crystal; space group; case; functional; remark; result
elementary step CH₂CCCHCHCH* + O* → CH₂CCCHCHC* + OH* on Rh(211); -; -; rev-vdW-DF2; this method missed its lab check; activation energy relative to the separately adsorbed reactants 1.19 eV
H₂ adsorbate on 4H-SiC(0001) with a complete Si–OH termination layer; -; 1.02 intact molecules per nm²; rev-vdW-DF2//r2SCAN+rVV10; "not checked against measurements; an idealized termination"; ΔE_ads (negative means binding) -0.05 eV
InGaZnO₄ (amorphous, low density, 5.53 g/cm³); -; "Zn atom (bonded to 4 O; 2.52 Å from the defect) at interstitial H (charge +1; as a hydroxyl; nearest metals Zn at 2.5 Å, In at 2.6 Å, In at 2.6 Å, In at 2.7 Å and Ga at 2.9 Å)"; LAK on r2SCAN geometries; "such values missed their lab check; a learned potential made the glass"; electric quadrupole interaction constant C_Q(⁶⁷Zn) -9.4 MHz
CH₃C(O)CHC(O)O* → CH₃C(CH)O* + CO₂* on Cu(111); -; -; r2SCAN+rVV10//rev-vdW-DF2; the same calculation in rev-vdW-DF2 missed its lab check; reaction barrier measured from the adsorbed reactant 0.86 eV
interstitial O in amorphous In-Ga-O with an In/Ga atomic ratio of 1/2; -; peroxide-type site, coordination in charge state 0: O_a (Ga 1.95 Å, In 2.36 Å), O_b (Ga 1.91 Å, In 2.17 Å), Fermi level: CBM, reference: ½O₂; HSE06 hybrid DFT; "a learned potential made the glass; not checked against measurements, and a related check on crystals missed; one site in one model"; formation energy at charge 0 1.33 eV
gaseous BBr3(PMe3); -; name: tribromo(trimethylphosphine)boron; ωB97M-V//ωB97X-D3(BJ); not checked against measurements; "vertical ionisation energy (VIE) 9.33 eV; IE_ad 8.84 eV; adiabatic EA with the anion optimized to a complex of weakly interacting fragments 0.38 eV; anion VDE (anion is a weakly bound complex of fragments) 3.14 eV"
TiH(NH₂)Cl* → TiHCl* + NH₂* on N/Ti-terminated TiN(100); -; -; rev-vdW-DF2; this method missed its lab check; reaction barrier measured from the adsorbed reactant 1.57 eV
amorphous In-Ga-Zn oxide (In:Ga:Zn = 3:1:2); -; O atom (bonded to 2 In and 1 Ga at 1.88 to 2.13 Å), defect-free, quenched sample 7; r2SCAN meta-GGA; "such values missed their lab check; a learned potential made the glass"; "¹⁷O C_Q 3.31 MHz; quadrupole asymmetry parameter η 0.35"
reaction W(CH3NCH2)(N(CH3)2)* → W(N(CH3)2)* + CH3NCH2* on W(110); -; -; harmonic transition-state theory on RPBE//rev-vdW-DF2; -; "log10(k_1/s⁻¹), forward step, T = 200 °C 1.1; log10(k_1/s⁻¹), forward step, T = 300 °C 3.3; log10(k_1/s⁻¹), forward step, T = 400 °C 4.8; 300 °C reverse rate constant per site at unit coverages, log10(k/s⁻¹) 7.6"
bare Mo(110); -; "reaction [C4H10O3P]* + Mo(CO)6 → [C4H10O3P]Mo(CO)5* + CO at a full inhibitor layer of butylphosphonic acid (bound by BuPO3H2 → PC4H10O3* + ½ H2; 5.9 per nm²), 1.54 nm² cell, gas at 10 Pa"; transition-state theory on r2SCAN+rVV10; "not checked against measurements; from a constrained structure, not a true saddle; the final products' energy is unknown; with estimated vibrations"; "log10 of the site-normalised net rate (s⁻¹) at 150 °C, parallel reactions not considered -73.4; log10 of the site-normalised net rate (s⁻¹) at 250 °C, parallel reactions not considered -60.1; log10 of the site-normalised net rate (s⁻¹) at 350 °C, parallel reactions not considered -51.0"
Ge₃Mo₅; I4/mcm; after r2SCAN structural relaxation; LAK + Boltzmann transport with a constant mean free path; the same calculation in r2SCAN missed its lab check; "ordinary Hall coefficient for B ∥ a and ω_cτ ≪ 1 at 295 K (R_H < 0 for electrons) -5.36 ×10⁻¹⁰ m³/C; low-field ordinary R_H (295 K, H ∥ c) 0.638 ×10⁻¹⁰ m³/C; direction-averaged initial slope dρ_H/dB of the ordinary Hall resistivity at 295 K (negative if electron-like) -3.36 ×10⁻¹⁰ m³/C"
bare C54-phase TiSi₂(001); -; "reaction Hacac → C5H7O2* + H* (by C-H scission, with further changes of bonds; Hacac = acetylacetone (enol)), at a gas pressure of 10 Pa, in a 1.57 nm² simulation cell"; transition-state theory on optB88-vdW//r2SCAN+rVV10; "r2SCAN+rVV10 missed its lab check on sticking probabilities; the slab has a lower form; with estimated vibrations"; log10 k_fwd (k_fwd in s⁻¹, adsorbed reactant) at 250 °C -0.8
diamond cubic Si; Fd-3m; Zn on Si's site next to Zn on Si's site, charge -1, spin 1/2, about C2h symmetry, nucleus: Zn with 3 Si at 2.33 to 2.38 Å and 1 Zn at 2.87 Å, part of the defect, 2.38 Å from the atom with the most spin, mean of 2 alike; PBEsol on HSE06 geometries; probably depends on the cell's size; "C_Q(⁶⁷Zn) 56.3 MHz; local spin population from Voronoi analysis 0.051 electrons"
gas-phase dissociative electron attachment e⁻ + GeH2Et2 → GeH2Et + C2H5⁻; -; -; r2SCAN-D4//ωB97X-D3(BJ); not checked against measurements; thermochemical threshold E_th(0 K) 3.34 eV
cubic zinc-blende AlN with 4.17% of the cations substituted by Cr; -; relaxed lattice parameters and positions (zero stress), one Al₄₆Cr₂N₄₈ SQS, no configurational averaging; r2SCAN+rVV10; -; "ECN of Al 4.0; mean bond length of aluminum atoms 1.891 angstrom; ECN of Cr 4.0; mean bond length of chromium atoms 1.957 angstrom; ECN of N 4.0; mean bond length of nitrogen atoms 1.893 angstrom"
gas-phase dissociative electron attachment e⁻ + Se(OEt)2 → Se(OEt)⁻ + OEt; -; -; CCSD(T)//ωB97X-D3(BJ); "not checked against measurements; a structure keeps a stray imaginary mode"; thermochemical threshold E_th(0 K) 0.64 eV